Within transition-state theory on r²SCAN+rVV10, the reaction O-H* + MoOCl4 → O-MoOCl3* + HCl at a full inhibitor layer of trimethoxy(propyl)silane (bound by Si(nPr)(OMe)3 + H* → SiC5H13O2* + CH4O; 2.8 per nm²), less one molecule per cell, on amorphous SiO2 with 4.1 OH/nm² (1.45 nm² slab cell, gas phase at 10 Pa) (remark: not checked against measurements; one patch of a glass that a learned potential made; the slab has a lower form; with estimated vibrations) is found to have an Arrhenius activation energy Ea with the adsorbed state as initial state, T = 400 °C of 0.68 eV, a log10 of the first-order pre-exponential factor for reaction of the adsorbed species in s⁻¹ at 400 °C of 11.8, a log10 of the forward rate constant from the adsorbed state (s⁻¹) at 400 °C of 6.7, a log10 kr (reverse reaction, kr in s⁻¹) at 400 °C of 9.8, an Ea for desorption of the gaseous product (Arrhenius, 400 °C) of 0.66 eV and a log10 of the pre-exponential factor for product desorption in s⁻¹ at 400 °C of 15.7. Within optB88-vdW//r²SCAN+rVV10, the reaction OctSH → C8H17S* + H* (by C-H scission; OctSH = 1-octanethiol) on bare Ru(0001) (1.57 nm² cell) (remark: r2SCAN+rVV10 missed its lab check on barriers) is found to have an apparent barrier (transition state vs. separated reactants) of -1.43 eV.